Calculated properties

| Formula | Space group | System | Theory | Remark | Result |
|---|---|---|---|---|---|
| K2NaCuF6 elpasolite | - | Hg at the Cu position (Hg_Cu), 1/4 substitution | MACE-MPA-0 (machine-learned potential) | - | substitution energy 1.7 eV |
| Ba2Pt2In | C2/c | - | r²SCAN+D3(BJ)-ATM | - | calculated energy gap 0.0 eV |
| Ti8N4O | P-4m2 | neutral N monovacancy (V_N) (site 1 of 3), periodic cell with 26 atoms | HSE06 | - | electronic DOS in a window of about ±0.4 eV centered on the Fermi energy 0.465 states/eV per atom |
| (010)-oriented AuGaS2 surface | Cc | slab thickness = 4.2 Å | HISS | - | calculated energy gap 3.0 eV |
| (110)-oriented Y2NiZn surface | P4/mmm | slab thickness = 9.7 Å | PBEsol | - | electronic DOS in a window of about ±0.2 eV centered on the Fermi energy 0.777 states/eV per atom |
| Ag5F3Br2 | C2/m | neutral native Ag interstitial (Ag_i), relative to the pure elements, supercell of 30 atoms | LDA | doubtful: it includes the strain energy of another functional's geometry | E_form 0.3 eV |
| Sr2TcO4 | I4/mmm | - | SevenNet-l3i5 (machine-learned potential) | - | average volume per atom 14 Å3/atom |
| Cs3KS2 | P-4m2 | Bi substituting for S, 1 in 8 | AM05 | doubtful | calculated largest E_g near the Fermi energy 1.029 eV |
| Ca3YAu4 | Im-3m | Mg substituting for Ca, 1 in 12 | r²SCAN+SOC | - | electronic DOS in a window of about ±0.4 eV centered on the Fermi energy 0.538 states/eV per atom |
| NaLi2AgIn2Ga2S8 | C2 | - | PET-OMAD-S (machine-learned potential) | - | isotropic aggregate V_S 2.061 km s⁻¹; elastic-constant Debye temperature T_D 244.6 K |
| MgLaNi2Si2 | P-3m1 | neutral Mg antisite on the La site (Mg_La), relative to the pure elements, supercell of 24 atoms | PBEsol | - | E_form 2.4 eV |
| Ca2Pt3InAl4 | P-4m2 | Zn at the In position (Zn_In), 1/4 substitution | HSE06 | - | electronic DOS in a window of about ±0.4 eV centered on the Fermi energy 0.393 states/eV per atom |
| CrTiCN | P4mm | - | PBEsol | - | net magnetization 0.4 Bohr magnetons per atom |
| Cs2TlAs | Amm2 | (010) surface, 5.6 Å film | HSE06 | - | calculated direct band gap 0.886 eV |
| VNiGe | Pnma | (001) surface, 10.5 Å film | OFR2 | doubtful: it includes the strain energy of another functional's geometry | surface formation energy 2.2 J/m² |
| Ca6Cu2PdAu3 | Cmmm | - | r2SCAN | - | electronic DOS in a window of about ±0.4 eV centered on the Fermi energy 0.561 states/eV per atom; Voigt–Reuss–Hill shear modulus 22.39 GPa; polycrystalline Young's modulus (Hill) 58.61 GPa; energy relative to the composition-weighted average of Ca2PdAu and Ca2CuAu in their P4/mmm forms -1.105 meV per atom; isotropic Poisson ratio (VRH) 0.309; polycrystalline longitudinal sound velocity 3.532 km s⁻¹ |
| Lu3ScGe4 | Cm | - | PBEsol | - | polycrystalline longitudinal sound velocity 4.429 km s⁻¹; isotropic aggregate V_S 2.612 km s⁻¹; elastic-constant Debye temperature T_D 317.6 K |
| (100)-oriented Zr2Al3 surface | Fdd2 | slab thickness = 4.8 Å | r2SCAN | - | electronic DOS in a window of about ±0.2 eV centered on the Fermi energy 0.862 states/eV per atom |
| (11-20)-oriented SrNiAl2 surface | R3m | slab thickness = 8.4 Å | vdW-DF3-opt1 | doubtful: it includes the strain energy of another functional's geometry | surface formation energy 1.1 J/m² |
| VSnSSe3 | Pm | two-dimensional structure, layer number N = 1 | rVV10 | - | E_f -0.4 eV/atom |
| Mg2IrAl3 | R-3m | Mn at the Ir position (Mn_Ir), 1/8 substitution | MACE-MPA-0 (machine-learned potential) | - | substitution energy 1.6 eV |
| thortveitite-type zinc pyrovanadate | - | - | PBEsol | - | density 4.326 g/cm³; avg. NN distance r_NN 1.770 Å; cell parameter a 6.425 Å; unit cell dimension b 8.508 Å; length of lattice vector c 4.988 Å; β angle of the conventional unit cell 104.0 ° |
| BaHfV2O8 | P-3m1 | Mo at the vanadium position (Mo_V), 1/6 substitution | PBEsol | - | substitution energy 2.5 eV |
| Ba2SrCaTe4 | P2/m | - | TM | - | E_f -1.8 eV/atom |
| (110)-oriented half-Heusler ZrNiGe surface | F-43m | slab thickness = 8.2 Å | vdW-DF | - | electron affinity χ 3.4 eV |
| Ti3MnRh2 | P4/mmm | - | HSE06 | - | electronic DOS in a window of about ±0.4 eV centered on the Fermi energy 0.485 states/eV per atom |
| ordered Zr0.5Ti0.5Si | Pmn21 | - | PBEsol | - | cell parameter a 3.700 Å; unit cell dimension b 6.697 Å; length of lattice vector c 5.141 Å; density 5.090 g/cm³; avg. NN distance r_NN 2.525 Å; minimum interatomic distance 2.426 Å |
| ruthenium monosulfide | - | neutral Ru monovacancy (V_Ru) in a sheet, periodic cell with 36 atoms | r2SCAN | - | thickness d from the bottommost to the topmost atom 2.504 Å; mean outward displacement of first-shell atoms from the defect site 0.014 Å; maximum host-atom displacement 0.069 Å |
| Ba4SO3 | P-43m | - | BEEF-vdW | - | E_f -2.4 eV/atom |
| PdSeS | P3m1 | P at the S position (P_S), 1/9 substitution | optB88-vdW | - | electronic DOS in a window of about ±0.4 eV centered on the Fermi energy 0.371 states/eV per atom |
| Pt9CuZn2 | P4/mmm | neutral Cu antisite on the Pt site (Cu_Pt) (site 1 of 4), periodic cell with 48 atoms | r2SCAN | - | mean outward displacement of first-shell atoms from the defect site -0.029 Å; maximum host-atom displacement 0.040 Å |
| Fe6Co3Pt2Ni | P4mm | Ir at the Co position (Ir_Co) (14-fold site), 16.7% Ir doping | r2SCAN | doubtful: it relaxed to a cell whose proportions differ from the given one's by over 8% | electronic DOS in a window of about ±0.4 eV centered on the Fermi energy 0.656 states/eV per atom; spin polarisation of the electronic states near the Fermi level -62.50 %; net spin magnetic moment per cell 50.62 Bohr magnetons; largest local magnetic moment (spin contribution) 3.358 Bohr magnetons |